optB86b-vdW on r²SCAN geometries predicts that Re_i migration in tetragonal tantalum nitride Ta4N5 (I4/m, No. 87) (remark: not checked against measurements; a lower path may be missing) has a migration energy for three-dimensional diffusion of 4.89 eV and a solution energy at the highest saddle point, relative to bulk Re of 8.28 eV.

RPBE predicts that diffusion of the interstitial O along the coherent interface of C54 TiSi2(001) with O-terminated α-quartz SiO2(0001) (interface built from 1 and 1 surface cells respectively, rotated 0.1° relative to each other, SiO2 strain components -2.9% and -3.4%, shortest cell edge a and longest c) (remark: the same calculation in r2SCAN missed its lab check; an idealized interface) has a migration energy barrier in the [110] direction of 1.65 eV, an in-plane migration barrier perpendicular to [110] of 1.65 eV, a minimum migration barrier over directions, relative to the bulk value of 1.30 eV and a migration barrier in the easiest direction minus the bulk's, plus the segregation energy of -1.43 eV.

DFT-HSE06 gives Pt_i migration in zinc-blende boron nitride (path: the lowest for long-range travel, charge 0) (remark: not checked against measurements) a diffusion energy barrier of 4.12 eV, a migration volume (positive if pressure raises the barrier) of -1.1 Å³, a biaxial strain sensitivity of the activation energy for migration, (001) plane, tension positive, signed minimum over orientations of -14 meV/%, a strain derivative of the migration barrier for biaxial strain in the (001) plane (tensile positive), maximum over orientations of 104 meV/%, a lower limit over orientations of the slope of hopping barrier versus tensile strain, uniaxial loading along [110] of -19 meV/% and a maximum strain derivative of the migration barrier over orientations, uniaxial stress along [110] (tensile strain positive) of 59 meV/%.

DFT-r2SCAN gives Cu_i migration in bixbyite scandia (path: the lowest for long-range travel, charge +2) (remark: not checked against measurements) a diffusion energy barrier of 0.74 eV.

RPBE on r²SCAN geometries gives Cd_i migration in cubic TiN (titanium mononitride) (Fm-3m, No. 225) (remark: not checked against measurements) a migration energy for three-dimensional diffusion of 0.50 eV and a solution energy at the highest saddle point, relative to bulk Cd of 14.16 eV.

DFT-r2SCAN gives Ge diffusing by the vacancy mechanism in cubic RuSi (ruthenium monosilicide) (Pm-3m, No. 221) (substituting for Ru, as a complex with a vacant Ru site) (remark: not checked against measurements; an upper bound; activation energies built on it missed their lab check) a migration energy for three-dimensional diffusion of 3.04 eV and a highest saddle-point energy for solute jumps, relative to the most stable solute–vacancy pair of 0.68 eV.

optB86b-vdW on r²SCAN geometries gives Ga diffusing by the vacancy mechanism in hexagonal titanium aluminum nitride Ti2AlN (P6_3/mmc, No. 194) (substituting for Al, as a complex with a vacant Al site) (remark: not checked against measurements; activation energies built on it missed their lab check) an Em in the (001) plane of 0.72 eV and a highest saddle-point energy for solute jumps, relative to the most stable solute–vacancy pair of 0.64 eV.

PBEsol on r²SCAN geometries gives Os migration by the interstitial mechanism in TiC (Fm-3m) (remark: not checked against measurements) a migration energy for three-dimensional diffusion of 1.58 eV and a solution energy at the highest saddle point, relative to bulk Os of 10.25 eV.

DFT-r2SCAN predicts that diffusion of the pair of substitutional Zr and a vacancy on Al sites along the Σ5 (310)[001] symmetric tilt grain boundary in CsCl-type IrAl (remark: not checked against measurements; a path might leave an antisite behind) has a migration energy barrier in the [1-30] direction of 5.90 eV, a minimum migration barrier over directions, relative to the bulk value of 0.10 eV and a migration barrier in the easiest direction minus the bulk's, plus the segregation energy of -2.11 eV.

DFT-r2SCAN predicts that Sb migration by the vacancy mechanism in WC (P-6m2) (on W's site, paired with a vacancy of W) (remark: not checked against measurements; activation energies built on it missed their lab check) has an Em in the (001) plane of 4.06 eV, an upper bound on the migration barrier for three-dimensional diffusion of 4.19 eV and a highest saddle-point energy for solute jumps, relative to the most stable solute–vacancy pair of 1.00 eV.

RPBE on r²SCAN geometries gives Ga migration by the vacancy mechanism in Ru2Al3 (I4/mmm) (on Al's site, paired with a vacancy of Al) (remark: not checked against measurements; an upper bound; activation energies built on it missed their lab check) an Em in the (001) plane of 0.82 eV, an upper bound on the migration barrier for three-dimensional diffusion of 3.09 eV and a highest saddle-point energy for solute jumps, relative to the most stable solute–vacancy pair of 0.56 eV.

optB86b-vdW on r²SCAN geometries predicts that Mo diffusing by the vacancy mechanism in orthorhombic TiSi2 (titanium disilicide) (Cmcm, No. 63) (replacing titanium, paired with a titanium vacancy, with a < c < b) (remark: not checked against measurements; activation energies built on it missed their lab check) has a diffusion barrier along [001] of 5.16 eV, an upper estimate of the hopping barrier for two-dimensional migration within the (010) plane of 5.28 eV, an upper bound on the migration barrier for three-dimensional diffusion of 6.74 eV and a highest saddle-point energy for solute jumps, relative to the most stable solute–vacancy pair of 5.16 eV.

DFT-r2SCAN predicts that Ir_i migration in tetragonal Ta (tantalum metal) (P4_2/mnm, No. 136) (remark: not checked against measurements; activation energies built on it missed their lab check) has a diffusion barrier along [001] of 0.93 eV and a migration energy for three-dimensional diffusion of 1.21 eV.

DD-PBE0 gives diffusion of the pair of substitutional As and a vacancy on Si sites along the Σ3 (111)[1-10] symmetric tilt grain boundary in diamond-cubic Si (q = 0 e) (remark: not checked against measurements) a migration energy barrier in the [1-10] direction of 1.07 eV, a migration energy barrier in the [11-2] direction of 1.07 eV, a minimum migration barrier over directions, relative to the bulk value of -0.04 eV and a migration barrier in the easiest direction minus the bulk's, plus the segregation energy of -0.16 eV.

DFT-r2SCAN gives diffusion of the pair of substitutional Ti and a vacancy on Ni sites along the Σ9 (221)[1-10] symmetric tilt grain boundary in CsCl-type NiAl (remark: not checked against measurements; a path might leave an antisite behind; a lower path may exist) a migration energy barrier in the [1-10] direction of 2.44 eV, a migration energy barrier in the [11-4] direction of 3.23 eV, a minimum migration barrier over directions, relative to the bulk value of -0.43 eV and a migration barrier in the easiest direction minus the bulk's, plus the segregation energy of -1.74 eV.

DFT-r2SCAN gives interstitial vanadium diffusion in bixbyite indium(III) oxide (path: the lowest for long-range travel, charge +3) (remark: not checked against measurements) a diffusion energy barrier of 1.69 eV.